Ag2CO3 [P21/m] (element: Ag, temperature: 600, vacancies: 0) was studied in PET-MAD corrected by r2SCAN, by classical dynamics (remark: an upper limit), where its logarithm of the silver tracer diffusion coefficient D* (or its upper limit) in the pristine crystal at 600 K equals -7.95 log₁₀ of cm²/s and its log10 partial ionic conductivity of silver at 600 K with no defects introduced (DFT-corrected force-field MD, value or upper bound) equals -3.06 S/cm.

Within PET-MAD corrected by r2SCAN, by classical dynamics, Ag14 O37 Sb12 [R3, no. 146] (element: Ag, temperature: 600, vacancies: 0) is found to have a logarithm of the silver tracer diffusion coefficient D* (or its upper limit) in the pristine crystal at 600 K of -5.19 log₁₀ of cm²/s, a log10 partial ionic conductivity of silver at 600 K with no defects introduced (DFT-corrected force-field MD, value or upper bound) of -0.15 S/cm and an Arrhenius barrier E_act for Ag diffusion in the ideal crystal, by MD with a DFT-corrected force field of 0.13 eV.